Simulation summary

Formula  Space group  Functional  Polycrystalline shear modulus in the Voigt-Reuss-Hill approximation [GPa]  Modulus of elasticity (Hill average) [GPa]
monoclinic Ga3SeS2  C2/m  SevenNet-l3i5+D3(BJ) (machine-learned potential)  13.91  37.23